compound  symmetry  case  method  remark  result
orthorhombic Si$_5$C  Cmc2$_1$  neutral carbon vacancy (VC), 60-atom cell, C-rich  DFT (PBEsol)  -  ΔE$_f$ 0.1 eV
tetragonal Co$_2$HfSi$_2$  I4/mmm  substitutional manganese impurity at the cobalt site (MnCo), 1 in 10  r2SCAN meta-GGA  -  substitution energy E$_{sub}$ 0.9 eV
FeCo3  P-3m1  -  optB88-vdW  -  mean density of states in a window of roughly ±0.4 eV centred on E$_F$ 1.262 states/eV per atom; spin polarization P close to the Fermi level -11.69 %; largest single-site spin moment (m$_{max}$) 1.521 μ_B
tetragonal Cu$_2$NiAlTe$_4$  I$\bar{4}$2m  -  r2SCAN meta-GGA  -  atomic volume 26 Å3/atom
SnGe7  R3  neutral Ge vacancy (site 3 of 3), 32-atom cell, Ge-rich  DFT (PBEsol)  -  ΔE$_f$ 0.6 eV
16H polytype of CdI$_2$  P6$_3$mc  two-dimensional structure, 3 layers  r2SCAN+rVV10  -  EA 3.9 eV
rhombohedral Sr$_2$PdZn  R3m  -  vdW-DF3-opt2  doubtful: it includes the strain energy of another functional's geometry  ΔE$_f$ -0.5 eV atom⁻¹
tetragonal La$_5$RuTe$_4$(001) surface  I4/m  6.4 Å film  vdW-DF3-opt2  -  WF 3.3 eV
Ni3Si  P63/mmc  Pt substituting for Ni, 1 in 18  r2SCAN meta-GGA  -  length of lattice vector a 4.976 Å; unit-cell edge length c 3.982 Å; average distance from the impurity site to the 12 nearest atoms 2.537 Å; change in average atomic volume 2.530 %
MgAu2ZnAl  P3m1  -  r2SCAN-L  -  mean density of states in a window of roughly ±0.4 eV centred on E$_F$ 0.248 states/eV per atom
orthorhombic Au$_4$In$_2$SnSb  Pmm2  -  BLYP  -  mean density of states in a window of roughly ±0.4 eV centred on E$_F$ 0.438 states/eV per atom
monoclinic Ag$_3$Zn$_3$Ga$_2$(010) surface  C2/m  5.1 Å film  DFT-LDA  -  WF 4.0 eV